formula  case  functional  remark  O-H distance in the transition state (breaking bond) [Å]  magnitude of the transition state's imaginary frequency (rigid slab) [cm-1]  net Bader charge on the adsorbate in the transition state [e]  zero-point correction to the forward barrier [eV]
H2O2* → OOH* + H* on Ir(111) already carrying 2.9 × 10¹⁴ PF3/cm²  simulation cell of 1.03 nm² in the surface plane  rev-vdW-DF2  a reactant or product has no intact minimum; further bonds break past the saddle  1.39  1057  -0.18  -0.19